Computed values

Task: estimate the r²SCAN result for Ga7P3AsSb3 (R3m).
Answer: E_f -0.31 eV atom⁻¹

Q: What does HSE06 give for Ge4SSe3 (Pmmm)?
A: The E_f is -0.14 eV atom⁻¹.

Task: estimate the HSE06 result for AuPt2Zn (I-4m2).
Answer: wavenumber of the lowest-lying optical phonon at the Brillouin zone centre (negative if imaginary) 89.80 cm^-1

Q: What does GGA-PBEsol give for IrRu5V2 (Amm2)?
A: The V/N is 13.3 Å^3/atom.